r²SCAN+rVV10//rev-vdW-DF2 predicts that the reaction Co(CO)3* → Co(CO)2* + CO* on Si-terminated CoSi2(111) precovered with 2.7 Co per nm² (1.12 nm² cell) (remark: this method puts whole depositions too far uphill; may include the slab's own magnetism; the program warned about an electronic state) has a reaction energy with each species adsorbed separately of -0.09 eV.
HSE06 predicts that interstitial Mo in wurtzite GaN (space group P63mc) (charge +1, spin 1/2, about C3v symmetry, nucleus: Mo with 6 N at 2.25 to 2.36 Å and 6 Ga at 2.30 to 2.69 Å, part of the defect and with the most spin) (remark: transition-metal guests' couplings missed their lab check; the orbital term is left out, and may be large) has an isotropic hyperfine coupling constant a_iso of ⁹⁵Mo of 78.1 MHz and a molybdenum-95 axial hyperfine coupling b (A∥ = a + 2b) of -22.7 MHz.
r²SCAN+rVV10 predicts that Mg and Mo co-doped wurtzite GaN (12.5% and 4.17% of cation sites, respectively) (fully relaxed, one Ga40Mg6Mo2N48 SQS, lowest unconstrained polarization switching pathway found for 48 f.u.) (remark: not checked against measurements) has an activation barrier for ferroelectric switching of 101.0 meV per formula unit.
r²SCAN+rVV10//rev-vdW-DF2 predicts that the reaction MoH2Cp2* → MoHCp2* + H* on Si-terminated tetragonal MoSi2(112) precovered with 3.0 (Cp) per nm² (slab cell with a surface area of 1.65 nm²) (remark: the same calculation in rev-vdW-DF2 missed its lab check on clean surfaces' barriers; the search may have missed a lower arrangement of the layer; any barrier to entering the layer is left out) has a transition-state energy referenced to the vapour-phase reactant of -0.35 eV.
LAK ΔSCF on r²SCAN geometries gives an O atom (neighbours Ga at 1.83 Å (which has 4 O), Ga at 1.84 Å (5 O), Ga at 2.02 Å (5 O)) in amorphous indium gallium oxide with an atomic In:Ga ratio of 1:5 (defect-free quenched configuration #4) (remark: not checked against measurements; a learned potential made the glass) an O 1s BE shift vs. mean O BE of the defect-free film of -0.01 eV.
r²SCAN gives an added boron atom in amorphous TiN (averaged over cells, excluding ZPE) (remark: not checked against measurements; the glass itself settled at a site, which makes this unsure; a most stable site has a host atom moved to another place, and a lower one may have been missed; a learned potential made the glass) a ΔE_sol per atom at the most stable site, referenced to α-B (rhombohedral) of -0.28 eV.
RPBE//rev-vdW-DF2 predicts that the reaction Ni(PF3)* → Ni* + PF3* on Ni-terminated δ-Ni2Si(100) (axes b < a < c) precovered with 15.3 Si per nm² (slab cell with a surface area of 1.05 nm²) (remark: this method puts whole depositions too far uphill) has a reaction energy with each species adsorbed separately of 0.87 eV.
r²SCAN+rVV10 predicts that V single atom on defective free-standing 1H-MoTe2 monolayer with one missing Mo atom (at its adsorption site) (remark: this method missed its lab check) has an out-of-plane distance from the centre plane of the sheet of 3.25 angstrom.
r²SCAN predicts that P-substituted InAs (F-43m, 1.56% P occupancy on the As site, 2.8×10²⁰ cm⁻³) (periodic dopant array, charge state q = 0, cell fixed to the undoped r2SCAN+rVV10 lattice, no SOC) (remark: not checked against measurements) has an electron–dopant scattering potential (rms matrix element × cell volume) for states 0.45 Å⁻¹ apart and 1.25 eV from the band edge of 15 eV Å³.
HSE06 predicts that the gallium–germanium complex (Ga_Al–Ge_Al) in α-Al2O3 (charge 0, spin 1/2, about C3 symmetry, nucleus: Ge with 6 O at 1.97 to 2.12 Å, part of the defect and with the most spin) (remark: this charge is never the stable one) has a germanium-73 quadrupole coupling constant (QCC) of -12.8 MHz, a nuclear quadrupole coupling asymmetry η of 0.00, a ∫(ρ↑ − ρ↓) dV over the atom's Voronoi cell of 0.392 electrons, a site-projected net spin of s character (PAW sphere) of 0.431 electrons, an atomic p spin population ρp (PAW sphere) of -0.004 electrons and an integrated d spin density inside the atomic PAW sphere of -0.001 electrons.
r²SCAN predicts that interstitial H next to interstitial O in HfO2 (space group Pca21) (charge -3, C1 symmetry, local vibrational mode: the 4th highest of 4, mostly of atoms other than the defect's H and O) (remark: its lab check passed, but had no case like this; may lie within the host's longitudinal optical band) has a ν_harm of 805 cm⁻¹ and a ¹⁸O-labelled mode wavenumber in the harmonic approximation (label replacing the ¹⁶O of the defect) of 802 cm⁻¹.
r²SCAN gives an H atom (neighbours Ga at 1.55 Å (which has 3 O); nearest O at 2.68 and 2.72 Å) at interstitial H (charge -1; as H on metal; nearest metals Ga at 1.6 Å, Ga at 3.3 Å, Ga at 3.4 Å, Ga at 3.5 Å and Ga at 3.5 Å) in amorphous gallium zinc oxide with an atomic Ga:Zn ratio of 2:1 (remark: such values missed their lab check, which had only other elements; a learned potential made the glass; usually not the lowest form at this charge) a ²H C_Q of 0.076 MHz and an asymmetry parameter of the nuclear quadrupole interaction of 0.01.
r²SCAN on r²SCAN+rVV10 geometries gives the adsorbed product of the step O-H* + O-Zr(NEtMe)3* → (O)2Zr(NEtMe)2* + HNEtMe (earlier: Zr(NEtMe)4 binds at O-H and loses NEtMe as HNEtMe) on amorphous SiO2 with 4.1 OH per nm² (coverage 0.69 per nm²) (remark: one small patch, and a learned potential made the glass; the surface is metastable, as it has a lower form; the product may have lower forms) an adsorption-induced vacuum level shift ΔE_vac (relative to the surface without adsorbate) of -0.34 eV.
TASK on r²SCAN geometries gives crystalline GaAlAs2 (P-4m2) with 3.4×10²⁰ cm⁻³ of Mg impurities at 3.12% Ga-site occupancy (ordered alloy, periodically repeated neutral dopants, lattice constants fixed at the undoped r2SCAN values, no SOC) (remark: not checked against measurements) a depth of the Fermi level below the VBM of 0.117 eV and a CBM position above EF of 2.120 eV.
r²SCAN predicts that polar orthorhombic (Pca21) Hf0.5Zr0.5O2 with Y on 6.25% of the cation sites and Ta on 6.25% of the cation sites ((001) film at 0% biaxial strain, one quasi-random Hf14Zr14Y2Ta2O64 cell, lowest unconstrained path found for polarization reversal in 32 formula units) (remark: not checked against measurements) has an activation barrier for ferroelectric switching of 37.3 meV per formula unit.
r²SCAN on HSE06 geometries gives technetium on the titanium site in tetragonal TiSrO3 (charge 0, spin 3/2, about C1 symmetry, nucleus: Tc with 6 O at 1.97 to 2.00 Å, part of the defect and with the most spin) (remark: not checked against measurements; some of the distortion may be the host's own; the sign means little, as η is near 1) an eQV_zz/h for the technetium-99 nucleus of 0.75 MHz.